{"compound": "non-crystalline InGaZnO4", "system": "In atom (bonded to 6 O; 3.73 Å from the defect) at interstitial H (charge +1; as a hydroxyl; nearest metals In at 2.6 Å, In at 2.6 Å, In at 2.8 Å, Ga at 3.3 Å and In at 3.3 Å)", "method": "LAK on r²SCAN geometries", "remark": "such values missed their lab check, which had only other elements; a learned potential made the glass", "¹¹⁵In quadrupole coupling C_Q (eQV_zz/h) [MHz]": 65}